Computed values

## m-hafnium(IV) oxide, complex formed by W replacing Hf and C replacing O, charge -1, spin 1/2, on the O site with 4 Hf at a mean 2.20 Å, about C1 symmetry, nucleus: Hf with 6 O at 2.04 to 2.27 Å and 1 C at 2.26 Å, 3.24 Å from the atom with the most spin
DD-PBE0 on HSE06 geometries results
N↑ − N↓ in the atom's Voronoi cell: -0.007 electrons